Calculated properties

[HSE06 hybrid DFT] Nb2Mo5W5 [P2/c, No. 13], +1% biaxial strain in the (001) plane, other dimensions held: calculated E_gap = 0.00 eV